Calculated properties

r2SCAN+rVV10 run on Bi3TeSe6 (P21/m) finished: bulk interlayer spacing = 11.45 angstrom, shortest distance between atoms in adjacent layers = 3.39 angstrom
r2SCAN+rVV10 run on Ba₆IrAu (C2/m) finished: bulk interlayer spacing = 6.82 angstrom, shortest distance between atoms in adjacent layers = 4.67 angstrom
r2SCAN+rVV10 run on Ho2Te5 (Cmcm) finished: bulk interlayer spacing = 21.59 angstrom, shortest distance between atoms in adjacent layers = 4.29 angstrom
r2SCAN+rVV10 run on AgTa₂Se₂S₄ (C2/m) finished: bulk interlayer spacing = 5.96 angstrom, shortest distance between atoms in adjacent layers = 3.54 angstrom
r2SCAN+rVV10 run on Pd(AsF6)Br (P1) finished: bulk interlayer spacing = 4.19 angstrom, shortest distance between atoms in adjacent layers = 2.69 angstrom
r2SCAN+rVV10 run on HoSI (Pmmn) finished: bulk interlayer spacing = 9.13 angstrom, shortest distance between atoms in adjacent layers = 4.22 angstrom
r2SCAN+rVV10 run on Li₂PdBr₅ (Cmcm) finished: bulk interlayer spacing = 6.40 angstrom, shortest distance between atoms in adjacent layers = 3.08 angstrom
r2SCAN+rVV10 run on TaNi₂Se₂S (P2₁/m) finished: bulk interlayer spacing = 6.13 angstrom, shortest distance between atoms in adjacent layers = 3.44 angstrom
r2SCAN+rVV10 run on RhIrTe₄ (P2/m) finished: bulk interlayer spacing = 5.42 angstrom, shortest distance between atoms in adjacent layers = 3.49 angstrom
r2SCAN+rVV10 run on CrTc₂O₈ (C2/m) finished: bulk interlayer spacing = 5.56 angstrom, shortest distance between atoms in adjacent layers = 2.80 angstrom
r2SCAN+rVV10 run on Ag₃CdCl₈ (C2/m) finished: bulk interlayer spacing = 5.66 angstrom, shortest distance between atoms in adjacent layers = 3.43 angstrom
r2SCAN+rVV10 run on CrGeOS (Amm2) finished: bulk interlayer spacing = 7.54 angstrom, shortest distance between atoms in adjacent layers = 3.17 angstrom
r2SCAN+rVV10 run on BaC₂S₂O₆F₆ (C2/c) finished: bulk interlayer spacing = 10.22 angstrom, shortest distance between atoms in adjacent layers = 2.83 angstrom
r2SCAN+rVV10 run on Au₂(SeO₃)₂(SeO₄) (Cmc2₁) finished: bulk interlayer spacing = 4.13 angstrom, shortest distance between atoms in adjacent layers = 2.97 angstrom
r2SCAN+rVV10 run on CrIrTe (Cmcm) finished: bulk interlayer spacing = 8.41 angstrom, shortest distance between atoms in adjacent layers = 3.98 angstrom
r2SCAN+rVV10 run on SrZrBr₆ (C2/m) finished: bulk interlayer spacing = 5.71 angstrom, shortest distance between atoms in adjacent layers = 3.84 angstrom